amorphous SiO2 slab bearing 4.1 OH per square nanometer of surface, band of the Si-O stretch of OH bonded to Si (mixed with the motion of the slab's own bonds; the 2nd highest in wavenumber of 3 such; 3 modes per cell) at the reacting site after the step O-H* + O-Ru(C5H5)* → (O)2Ru* + CpH (earlier: RuCp2 binds at O-H and loses Cp as CpH), lateral cell size 1.5 nm² / rev-vdW-DF2 (remark: such values missed their lab check in r2SCAN+rVV10; one small patch, and a learned potential made the glass; the product may have lower forms) / harmonic vibrational frequency (intensity-weighted average): 934 cm-1